Calculated properties

DFT-PBEsol predicts that the (10-10) surface of NiAl (nickel monoaluminide) (space group R-3m, no. 166) (thickness t = 7.0 Å) has an average nearest-neighbour interatomic distance of 2.360 Å, a geometric slab thickness excluding atomic radii of 5.301 Å and a separation of the closest pair of atoms of 2.325 Å. DFT-PBEsol gives Al6As4SbP (space group C222) a ΔEf of -0.38 eV per atom. DFT-PBEsol gives germanium-site indium (In_Ge) (next to 5 Ge and 5 W) in GeSiW (space group Amm2, no. 38) (site fraction 1/8) a unit-cell parameter a of 3.263 Å, a unit-cell parameter b of 6.547 Å, a unit cell dimension c of 16.17 Å, a ⟨d⟩ from the doped site to its 10 NNs of 2.758 Å and a relative variation of the volume per atom of 1.862 %. DFT-PBEsol gives phosphorus-site silicon (Si_P) in wurtzite boron monophosphide (site fraction 1/18) a theoretical maximum gap around the Fermi energy of 0.644 eV and a theoretical energy gap between occupied and unoccupied states of 0.000 eV. When undoped BP (phase not stated) is measured, the band gap is 2.1 eV (approximate value). DFT-PBEsol predicts that an atomically thin sheet of AsN2Sb (remark: doubtful: it includes the strain energy of another functional's geometry) has a mixing energy relative to isostructural AsN and SbN sheets of -2.625 meV per atom. SevenNet-l3i5 (machine-learned potential) gives the (100) surface of Hf2KLaO6 (space group I-42m, no. 121) (thickness t = 8.5 Å) a γ_surf of 1.02 J m⁻². DFT-r2SCAN predicts that Ga4NP3 (space group Cm, no. 8) has a volumetric mass density of 4.457 g/cm^3, an average nearest-neighbour interatomic distance of 2.093 Å, a unit-cell parameter a of 12.36 Å, a unit-cell parameter b of 3.700 Å, a unit cell dimension c of 6.388 Å and an interaxial angle β in the conventional cell of 100.2 deg. DFT-HSE06 gives a film with its surfaces parallel to the (110) planes of HfO4V (~7 Å thick ({100} of the parent tetragonal lattice), outermost O replaced by Se) a maximum site-projected spin moment of 1.552 μ_B. HSE06@PBE predicts that a film with its surfaces parallel to the (100) planes of Al2As3Ga (~8 Å thick ({110} of the parent cubic lattice), outermost As replaced by Sb) has an electron affinity (EA) of 3.77 eV. DFT (LDA) gives sulfur-site phosphorus (P_S) (site 2 of 2) in Hf2SSeTe2 (space group Cm, no. 8) (site fraction 1/4) a near-Fermi-level density of states (DOS, window half-width ≈ 0.4 eV) of 0.237 states/eV per atom. HSE06@PBE predicts that CaCdF4 (space group P4/mmm, no. 123) has a theoretical bandgap of 6.10 eV. DFT-PBE predicts that the (001) surface of β-NOTa (thickness t = 5.1 Å) has an electron affinity (EA) of 4.58 eV. DFT-PBE predicts that the (100) surface of NbO4W (space group Cmmm, no. 65) (thickness t = 14.1 Å) has a near-Fermi-level density of states (DOS, window half-width ≈ 0.2 eV) of 0.536 states/eV per atom. DFT-PBEsol gives the (110) surface of NbN (niobium(III) nitride) (space group I41md, no. 109) (thickness t = 7.2 Å) an E_vac − E_VBM of 2.87 eV. DFT-PBEsol predicts that the (100) surface of MoNb (space group Cmmm, no. 65) (thickness t = 4.8 Å) has an E_vac − EF of 3.75 eV. DFT-PBEsol gives the (100) surface of ordered Al0.5Ga0.5N (space group Pca21, no. 29) (thickness t = 13.7 Å) an E_vac − E_VBM of 5.79 eV.